Computed values

crystal	space group	theory	result
hexagonal GaIr₂Mg₃Y₃	P-62m	r2SCAN	ε″ (interband, 0.5 eV) 84; ε″ (interband, 0.75 eV) 50; ε″ (interband, 1 eV) 30; ε″ (interband, 1.25 eV) 24; ε″ (interband, 1.5 eV) 23; ε″ (interband, 2 eV) 23
SrCrO3	P21/m	r2SCAN+U	E_hull 36 meV/atom; D_calc 5.41 g/cm^3